First-principles data

r2SCAN gives Ag2PO4 (I4/mmm) a nearest neighbours (P–O) of 1.54 Å and a nearest neighbours (Ag–O) of 2.24 Å. r2SCAN gives Hf3ZrN (Pm-3m) a nearest neighbours (Hf–N) of 2.25 Å and a nearest neighbours (Hf–Zr) of 3.19 Å. r2SCAN gives Pd8Sb2S (C2/m) a nearest neighbours (Pd–S) of 2.35 Å and a nearest neighbours (Pd–Sb) of 2.61 Å. r²SCAN+rVV10 predicts that RbCu2Br2Cl (Cmcm) has a nearest neighbours (Cu–Br) of 2.40 Å, a nearest neighbours (Cu–Cl) of 2.45 Å and a nearest neighbours (Rb–Br) of 3.43 Å. r2SCAN predicts that LaRh4Sn (F-43m) has a nearest neighbours (Rh–Rh) of 2.63 Å, a nearest neighbours (Rh–Sn) of 3.12 Å and a nearest neighbours (La–Rh) of 3.13 Å. r2SCAN gives Na2(H6TeO6)(SO4) (Cc) a nearest neighbours (H–O) of 0.98 Å, a nearest neighbours (S–O) of 1.47 Å, a nearest neighbours (Te–O) of 1.90 Å and a nearest neighbours (Na–O) of 2.30 Å. r2SCAN gives Nb3O7F (Cmmm) a nearest neighbours (Nb–O) of 1.92 Å and a nearest neighbours (Nb–F) of 2.13 Å. r2SCAN predicts that Fe2CoPdN (P4/mmm) has a nearest neighbours (Co–N) of 1.88 Å, a nearest neighbours (Fe–N) of 1.93 Å and a nearest neighbours (Fe–Pd) of 2.70 Å. r2SCAN gives K4WO5 (P-1) a nearest neighbours (W–O) of 1.83 Å and a nearest neighbours (K–O) of 2.54 Å. r2SCAN predicts that BaCa2Mg3 (P4/mmm) has a nearest neighbours (Ca–Mg) of 3.41 Å and a nearest neighbours (Ba–Mg) of 3.80 Å. r2SCAN gives CoTi3Te6 (R-3) a nearest neighbours (Co–Te) of 2.73 Å and a nearest neighbours (Ti–Te) of 2.78 Å. r2SCAN gives K3ReO5 (P3121) a nearest neighbours (Re–O) of 1.79 Å and a nearest neighbours (K–O) of 2.62 Å.